Calculated properties

| Crystal | Space group | System | Theory | Result |
|---|---|---|---|---|
| WCoSi | Pnma, No. 62 | constrained to the WPdSi lattice | PBE | mean distance to the nearest neighbour 2.475 Å; mean distance from the Co site to its 4 nearest neighbours 2.397 Å |
| CuCoMnF6 | P-31c | - | r2SCAN | net magnetic moment 0.11 μB/atom |